Calculated properties

* oxidation of the Si-Si linkage in SiF3-SiH3 (a molecular model of silicon) in aqueous media with H2SO5 as the oxidant, extra explicit H2O: 3, etchant: 1 M and preassociated, oxidation: multistep: ωB97M-V/SMD//B3LYP-D4 (remark: this method missed its lab check) Gibbs free energy barrier at 25 °C (largest rise from the reactants or any preceding minimum) 73.1 kJ/mol, log10 of the per-bond transition state theory rate in s⁻¹ at 25 °C with 1 M preformed etchant complex 0.0
* the aqueous cleavage of the Si-C bond of SiF3-C2H5 (a cluster model of a low-k film, as made or after a plasma) by OH⁻, 3 further explicit waters, etchant at 1 mol/L, associative path: DLPNO-CCSD(T)/CBS//B3LYP-D4 plus ωB97M-V/SMD solvation (remark: this method missed its lab check) Gibbs free energy barrier at 25 °C (largest rise from the reactants or any preceding minimum) 149.6 kJ/mol, common logarithm of the transition-state theory (TST) rate per bond per second in 1 molar etchant at 25 °C -13.4
* aqueous oxidation of the Si-Si bond of SiH(OSiH3)(SiH3)-SiH3 (a cluster model of silicon's native oxide) by ClO⁻, 3 extra explicit H2O, [etchant] = 1 M, multistep oxidation, not the lowest path found: ωB97M-V/C-PCM//B3LYP-D4 (remark: this method missed its lab check; only the oxidant's O transfer was searched, and its Cl transfer may be much faster) Gibbs free energy barrier at 25 °C (largest rise from the reactants or any preceding minimum) 42.6 kJ/mol
* oxidative attack of aqueous H2O2, together with NH3, on the Si–Ge bond of the SiGe model cluster SiH3-GeH3, extra explicit H2O: 3, etchant: 1 M and preassociated, oxidation: multistep: r2SCAN-D4/SMD//B3LYP-D4 (remark: this method missed its lab check; ωB97M-V's barriers for Ge and SiGe are far above those from measured etch rates) Gibbs free energy barrier at 25 °C (largest rise from the reactants or any preceding minimum) 52.3 kJ/mol, log10 of the per-bond transition state theory rate in s⁻¹ at 25 °C with 1 M preformed etchant complex 3.6
* OH⁻-induced rupture of the Ge–Ge bond in the model germanium cluster GeH(GeH3)(OH)-GeH3 in water with N(CH3)4⁺ present, 3 extra explicit H2O, [preassociated etchant] = 1 M, associative mechanism: PBE0-D3(BJ)/SMD//B3LYP-D4 (remark: this method missed its lab check; ωB97M-V's barriers for Ge and SiGe are far above those from measured etch rates) Gibbs free energy barrier at 25 °C (largest rise from the reactants or any preceding minimum) 66.3 kJ/mol, log10 of the per-bond transition state theory rate in s⁻¹ at 25 °C with 1 M preformed etchant complex 1.2
* cleavage of the Ge-Ge linkage in Ge(OGeH3)(GeH3)2-GeH3, a cluster model of Ge beneath its native oxide, by aqueous HF2⁻, 3 extra explicit H2O, [etchant] = 1 M, associative alternative to the lowest pathway found: LC-ωPBE-D3(BJ)/SMD//B3LYP-D4 (remark: this method missed its lab check; rough, as a constrained structure stands in for a saddle; ωB97M-V's barriers for Ge and SiGe are far above those from measured etch rates) Gibbs free energy barrier at 25 °C (largest rise from the reactants or any preceding minimum) 148.4 kJ/mol
* aqueous-phase scission of the scandium–nitrogen bond in Sc(OH)F(H2O)-NHSc(OH)2(H2O) (a molecular model for ScN) by the F⁻ ion, 3 extra explicit H2O, [etchant] = 1 M, incoming ligand coordinates to the metal first: LC-ωPBE-D3(BJ)/SMD//B3LYP-D4 (remark: this method missed its lab check; the metal has fewer neighbors than in many solids, so may react far more easily than its film; the metal may hold too few waters; ωB97M-V's barriers on metals are below measured ones; forms with a further bridge, which can be much lower, were left out) Gibbs free energy barrier at 25 °C (largest rise from the reactants or any preceding minimum) 49.0 kJ/mol, common logarithm of the transition-state theory (TST) rate per bond per second in 1 molar etchant at 25 °C 4.2
* the aqueous cleavage of the Hf-O bond of Hf(OH)F2-OHf(OH)3 (a cluster model of HfO2) by acid hydrolysis with H3O⁺, 3 further explicit waters, etchant at 1 mol/L, hydrolysis: LC-ωPBE-D3(BJ)/SMD//B3LYP-D4 (remark: this method missed its lab check; the metal has fewer neighbors than in many solids, so may react far more easily than its film; the metal may hold too few waters; ωB97M-V's barriers on metals are below measured ones; forms with a further bridge, which can be much lower, were left out) Gibbs free energy barrier at 25 °C (largest rise from the reactants or any preceding minimum) 69.2 kJ/mol, common logarithm of the transition-state theory (TST) rate per bond per second in 1 molar etchant at 25 °C 0.7
* H3O⁺-promoted hydrolysis of the Si–H bond of SiF3-H in aqueous acid, 3 additional explicit water molecules, 1 M etchant, associative mechanism: DLPNO-CCSD(T)/CBS//B3LYP-D4 plus ωB97M-V/SMD solvation (remark: this method missed its lab check; probably too high, as the hydronium must stay beside the bond) Gibbs free energy barrier at 25 °C (largest rise from the reactants or any preceding minimum) 117.0 kJ/mol, common logarithm of the transition-state theory (TST) rate per bond per second in 1 molar etchant at 25 °C -7.7
* SiH2(OH)–SbH2 cluster model of Sb-doped silicon with its Si–Sb bond cleaved by NH2O⁻ in aqueous solution, 3 additional explicit water molecules, 1 M etchant, associative mechanism: r2SCAN-D4/SMD//B3LYP-D4 (remark: this method missed its lab check) Gibbs free energy barrier at 25 °C (largest rise from the reactants or any preceding minimum) 34.0 kJ/mol, common logarithm of the transition-state theory (TST) rate per bond per second in 1 molar etchant at 25 °C 6.8
* aqueous Si–Si hydrolysis of the silicon model cluster Si(OH)3–SiH2SiH3, associative reaction in pure water with 3 more waters included explicitly: DLPNO-CCSD(T)/CBS//B3LYP-D4 plus ωB97M-V/SMD solvation (remark: this method missed its lab check) Gibbs free energy barrier at 25 °C (largest rise from the reactants or any preceding minimum) 102.8 kJ/mol, log10 of the pseudo-first-order Eyring rate constant per bond in s⁻¹ at 25 °C in pure water -5.2
* the aqueous cleavage of the Ga-O bond of Ga(OH)2(H2O)-OZn(OH)(H2O)2 (a cluster model of an oxide of In, Ga, Zn or Sn, such as IGZO or ITO) by oxalic acid, 3 further explicit waters, etchant at 1 mol/L, a path on which the metal first binds the new group: ωB97M-V/SMD//B3LYP-D4 (remark: this method missed its lab check; the metal has fewer neighbors than in many solids, so may react far more easily than its film; the metal may hold too few waters; ωB97M-V's barriers on metals are below measured ones; forms with a further bridge, which can be much lower, were left out) Gibbs free energy barrier at 25 °C (largest rise from the reactants or any preceding minimum) 53.7 kJ/mol, common logarithm of the transition-state theory (TST) rate per bond per second in 1 molar etchant at 25 °C 3.4